According to r2SCAN, orthorhombic BeAgZr [No. 63] has a magnetic moment per atom of 0.00 μB per atom.

According to r²SCAN+rVV10, tetragonal Ru5TaSc2Si2 [No. 127] has a magnetic moment per atom of 0.00 μB per atom.

According to r2SCAN, rhombohedral AuFe3Sc2 [No. 166] has a magnetic moment per atom of 0.99 μB per atom.

According to r²SCAN+U, monoclinic MnF3 [No. 15] has a magnetic moment per atom of 1.00 μB per atom.

At the r²SCANh level, rhombohedral In3AsSe3 [No. 160] shows a magnetic moment per atom of 0.00 μB per atom.

According to r2SCAN, tetragonal Al2FeMnCr2 [No. 99] has a magnetic moment per atom of 1.07 μB per atom.

At the r²SCAN+rVV10 level, RbInTe [Cmcm] shows a magnetic moment per atom of 0.00 μB per atom.

According to r²SCAN+rVV10, CdI2-type HfSe2 has a magnetic moment per atom of 0.00 μB per atom.

According to HSE06, tetragonal CdBeGe2As4 [No. 121] has a magnetic moment per atom of 0.00 μB per atom.

At the r²SCAN+rVV10 level, tetragonal Ga2Sc2Y2O [No. 139] shows a magnetic moment per atom of 0.00 μB per atom.

At the r2SCAN level, tetragonal Sn3Be8NbSi4As16 [No. 82] (remark: the magnetic order is undecided) shows a magnetic moment per atom of 0.03 μB per atom.

At the r2SCAN level, hexagonal Zr4InN3 [No. 194] shows a magnetic moment per atom of 0.00 μB per atom.

At the r2SCAN level, rhombohedral GaCdSbTe [No. 160] shows a magnetic moment per atom of 0.00 μB per atom.

At the r²SCAN+rVV10 level, hexagonal Al5C3N [No. 186] shows a magnetic moment per atom of 0.00 μB per atom.

According to r2SCAN, monoclinic Ni5Co5Fe2 [No. 12] has a magnetic moment per atom of 1.53 μB per atom.

At the r2SCAN level, orthorhombic Pt5Ge [No. 65] shows a magnetic moment per atom of 0.00 μB per atom.

At the r2SCAN level, tetragonal AlAgGeTe4 [No. 82] shows a magnetic moment per atom of 0.00 μB per atom.

According to PBEsol, tetragonal Cu8Ge [No. 139] has a magnetic moment per atom of 0.00 μB per atom.

According to r2SCAN, Pr2Zn2I [P-6m2] (remark: 4f moments left out) has a magnetic moment per atom of 0.00 μB per atom.

At the HSEsol level, KCuSe [P63/mmc] shows a magnetic moment per atom of 0.00 μB per atom.

According to r²SCAN+rVV10, MoAs2Te2O10 [C2/c] has a magnetic moment per atom of 0.00 μB per atom.

According to r²SCAN+rVV10, hexagonal SnY4N3 [No. 194] has a magnetic moment per atom of 0.00 μB per atom.

According to r2SCAN, trigonal Nb7Ba8O24 [No. 156] (remark: the magnetic order is undecided) has a magnetic moment per atom of 0.01 μB per atom.

According to r2SCAN, tetragonal TaZr5Si4 [No. 83] has a magnetic moment per atom of 0.00 μB per atom.